First-principles data

We ran a mean-field microkinetic model on r2SCAN+rVV10//rev-vdW-DF2 (worse than guessing on published processes) on thermal ALD of Ir on Ir(111) using IrH(CO)4 and HCOOH (doses: 10 Pa for 2 s then 100 Pa for 10 s, with 5 s purges) (remark: this model missed its lab check; the model has no sink for the precursor's carbon, so any that stays limits growth; unlimited, CVD-like growth from an endless supply of gas, with solid C favoured; the cycles swing, perhaps falsely, and their mean is taken) and found that its net Ir atom uptake per ALD cycle at 100 °C is 2.1 atoms/nm².